{"compound": "Σ3 (22-1)/(001)[1-10] asymmetric tilt grain boundary in fcc Cu", "system": "pulled along its normal at 0 K with the lateral lattice held, 42-site bicrystal 2.5 Å across at its narrowest with boundaries 13 Å apart", "method": "r2SCAN", "remark": "not checked against measurements; too small to tell from the scatter between runs", "change in the ideal tensile strength from the weaker perfect grain's (that being pulled the same way in its smallest cell) [%]": -7.1}